First-principles data

According to ωB97M-V/C-PCM//B3LYP-D4 with no outer waters, the aqueous equilibrium [Pt(H2O)4]²⁺ + C10H12N2O8⁴⁻ ⇌ [Pt(C10H12N2O8)]²⁻ + 4 H2O (ligand, in any protonation state: ethylenediaminetetraacetate) (remark: the same calculation in ωB97M-V/SMD missed its lab check) has a base-10 logarithm of the binding constant K at 25 °C of 74.8. At the B3LYP-D4/C-PCM level, the third saddle point in the aqueous-phase reaction of HF2⁻ with the Si-Si bond of SiF3-SiH2SiH3 (Si cluster model) (3 further explicit waters, etchant at 1 mol/L, associative path; at this point: Si-Si breaks and H transfer) shows a Si–Si(leaving group) distance of 3.190 angstrom and a magnitude of the unstable-mode frequency of 115 1/cm. According to r2SCAN meta-GGA, S on O's site next to a vacancy of Ga in β-Ga2O3 (C2/m) (on the Ga site with 4 O neighbours at a mean 1.84 Å and the O site with 3 Ga neighbours at a mean 1.87 Å, net spin 1 μB at charge +2 and 0 μB at charge +1, in a metastable form at charge +1) (remark: it has rearranged away from the named sites; one charge is never the lowest (negative U); the same atoms are lower as another defect; such energies were too low in their lab check) has an E_opt (vertical), electron photoionization to the conduction band from charge +1 of 2.35 eV. According to HSE06 + transition-state theory with a kT/h prefactor, a regular Si-Si bond near the SiO2/Si0.75Ge0.25(001) interface with Si0.75Ge0.25 strained to Si (1.5 Å into the Si0.75Ge0.25 from interface 1, total charge 0, reaction: Si-Si + H2O → Si-OH + H-Si) (remark: one path at one site in one model; a route with other bond changes is lower; more than one step, with one saddle converged; HSE06 and r2SCAN have different tops; not checked against measurements) has a log10 k_f (k_f in s⁻¹, ZPE-corrected) at 125 °C of -21.5, a log10 k_f (k_f in s⁻¹, ZPE-corrected) at 400 °C of -7.2, a log10 of the ZPE-corrected reverse rate constant in s⁻¹ at 125 °C of -21.9 and a log10 of the ZPE-corrected reverse rate constant in s⁻¹ at 400 °C of -7.4. According to HISS, a defect pair of Si-site Ti and Si-site Mg (TiSi–MgSi) in β-Si3N4 (overall spin moment 1 μB when the defect charge is -1, 0 μB when it is -2) (remark: such values missed their lab check) has a full width at half maximum of the emission band at 0 K for electron capture at charge -1 of 0.71 eV and a 0 K emission peak width (FWHM) for capture of a VBM hole by the -2 charge state of 0.64 eV. According to GGA-PBEsol, the band of the antisymmetric C-H stretch of CH3 bonded to N (the 3rd highest in wavenumber of 3 such; 6 modes per cell) at the reacting site after the step Si-H* + Hf(NMe2)4 → Si-Hf(NMe2)3* + HNMe2 on 4H-SiC(0001), with one H on each top Si atom (1.0 nm² cell) (remark: the product may have lower forms) has a harmonic vibrational frequency (intensity-weighted average) of 2915 1/cm. According to transition-state theory on RPBE//r2SCAN+rVV10, the etch step *W + *NH2 + HF(g) → *W-F + NH3(g) (HF turning NH2 into NH3; once the site has reacted with 2 HF) on bare tetragonal W2N(001), of the β-Mo2N type (1.46 nm² cell) (remark: not checked against measurements; its electronic state is in doubt; the surface is metastable, as it has a lower form) has a log10(rate/s⁻¹) per free site, from the gas at 1 Torr and 250 °C of -0.3, a log10(rate/s⁻¹) per free site, from the gas at 1 Torr and 600 °C of 1.0, a log10 of the rate coefficient in s⁻¹ for crossing the activation barrier from the adsorbed state, 25 °C of 4.1 and a log10 of the rate coefficient in s⁻¹ for crossing the activation barrier from the adsorbed state, 250 °C of 8.1. According to LC-ωPBE-D3(BJ)/SMD//B3LYP-D4, the aqueous cleavage of the Si-Ge bond of SiH2-Ge on an edge of a ten-atom cage cut from silicon and capped with H, as on a (100) face, with Si elsewhere (a cluster model of SiGe) by water (direct mechanism in pure water, no adduct, 3 extra explicit H2O) (remark: this method missed its lab check; ωB97M-V's barriers for Ge and SiGe are far above those from measured etch rates) has a largest free energy barrier at 25 °C measured from the reactants or any preceding minimum of 111.5 kJ/mol and a base-10 logarithm of the per-bond Eyring rate (s⁻¹) in neat water at 25 °C of -6.7. At the LC-ωPBE-D3(BJ)/SMD//B3LYP-D4 with no outer waters level, the aqueous conversion of [In(H3SiO4)2(H2O)5]⁺ (pentagonal bipyramidal, singlet, ligand bound by 2 O, protonated at O ×6) to [In(H3SiO4)2(H2O)4]⁺ (octahedral, singlet, ligand bound by 2 O, protonated at O ×6) (balanced by liquid water; ligand, in any protonation state: silicate) (remark: not checked against measurements) shows a standard Gibbs free energy change at 25 °C of -29.6 kJ/mol. At the DFT-LDA level, layered hexagonal (held flat) AlN with C on 4.17% of the anion sites and O on 4.17% of the anion sites (stress-free, Al48C2N44O2 cell) (remark: not checked against measurements) shows a cell length a of 3.279 angstrom and a unit-cell dimension along the c axis of 4.124 angstrom. At the r2SCAN molecular dynamics level, one impact of a neutral 50 eV Ar atom on GaN(0001) with 75% of a monolayer of Cl, counted per top Ga atom (incident along the normal, on a line that passes 1.65 Å from Cl 1.8 Å above the top and 1.91 Å from Cl 1.8 Å above the top, slab at 0 K) (remark: one trajectory, not a mean) shows an Ar projectile depth at deepest penetration (from the topmost host atom, positive downward) of -1.15 angstrom, a projectile–Cl d_min over the whole run of 1.86 angstrom, a projectile–Ga d_min over the whole run of 1.36 angstrom and a projectile–N d_min over the whole run of 2.43 angstrom. According to r2SCAN+rVV10, a 2-atom Mg cluster on the bare AlN(10-10) surface (most stable configuration found, no reaction with the surface) (remark: this method missed its lab check; the program warned about an electronic state) has a binding energy per atom relative to isolated adatoms (positive = bound) of 0.10 eV, a reaction energy for cluster(N) → cluster(N−1) + isolated adatom, all adsorbed of 0.20 eV, an E_form per atom (vs. bulk metal) of 0.18 eV and an E_b/n relative to isolated gas-phase atoms (positive = bound) of 1.63 eV. According to ωB97M-V/SMD//B3LYP-D4, the aqueous cleavage of the Si-H bond of SiH-H on an edge of a ten-atom cage cut from silicon and capped with H, as on a (100) face (a cluster model of silicon) by water (helped by NH3) (with 3 extra explicit water molecules and 1 M etchant, via an associative route) (remark: this method missed its lab check; the change with temperature is unreliable) has a largest free energy barrier at 80 °C measured from the reactants or any preceding minimum of 106.4 kJ/mol and a log10 of the Eyring rate constant per bond (s⁻¹) at 80 °C and 1 M etchant of -2.9. At the binary-encounter-Bethe (BEB) theory on G0W0 levels//ωB97X-D3(BJ) level, gaseous IrH(CO)4 (name: tetracarbonylhydridoiridium) (remark: not checked against measurements) shows a total ionisation cross section σ_ion for 10 eV electrons of 0.246 Å², a total ionisation cross section σ_ion for 12 eV electrons of 0.931 Å², a total ionisation cross section σ_ion for 15 eV electrons of 2.32 Å², a total ionisation cross section σ_ion for 20 eV electrons of 5.46 Å², a total ionisation cross section σ_ion for 30 eV electrons of 11.2 Å² and a total ionisation cross section σ_ion for 50 eV electrons of 16.3 Å². According to RPBE + Boltzmann transport, orthorhombic YCoGe2 (Cmcm) (remark: the same calculation in r2SCAN missed its lab check) has an electron mean free path λ along a at 295 K, from the ρλ product and the phonon-limited resistivity of 5.47 nm, a phonon-limited electron mean free path at 295 K along the b axis, calculated as ρλ divided by the phonon-limited resistivity of 5.02 nm, a phonon-limited electron mean free path at 295 K along the c axis, calculated as ρλ divided by the phonon-limited resistivity of 5.56 nm, a current-weighted electron MFP along a at 295 K of 5.84 nm, a λ_e along b (current-weighted, T = 295 K) of 5.42 nm and a current-weighted electron mean free path along the c axis at 295 K of 5.76 nm. According to HSE06 hybrid DFT, Ga-site Cd (CdGa) in GaAs (lowest formation energy configuration for each q) has an isotropic elastic dipole in charge state -1 with the Fermi level at the VBM (positive for lattice expansion) of 4.3 eV.